First-principles data

tetragonal zircon VBiO4 was studied in DD-PBE0, where its computed bandgap equals 3.82 eV.
monoclinic TiZrGe2Si2 (#5) was studied in DFT-PBEsol, where its computed bandgap equals 0.00 eV.